Calculated properties

Crystal & Symmetry & Case & Functional & Result \\
\hline
trigonal Sn$_3$S$_2$Se$_4$ & P3m1 & +1.5% uniaxial strain along [1-100] & r2SCAN+D3(BJ) & lattice constant a 3.810 Å; unit-cell edge length c 18.29 Å; ρ 5.364 g/cm³; mean nearest-neighbour distance 2.654 Å; smallest first-neighbour distance of tin 2.604 Å; first-shell Sn bond distance (max.) 2.718 Å \\
tetragonal Ga$_2$AlAs$_2$Sb & I$\bar{4}$m2 & - & PBEsol+D3(BJ) & computed band gap 0.42 eV \\
cubic Sn$_4$Se$_3$S & Pm$\bar{3}$m & +3.6% biaxial strain in the (111) plane & SevenNet-0 (machine-learned potential) & volume 27.7 Å^3/atom \\
MnNi3Al2 & P4/mmm & -1.5% uniaxial strain along [100] & PET-OMat-S (machine-learned potential) & volume 12.1 Å^3/atom \\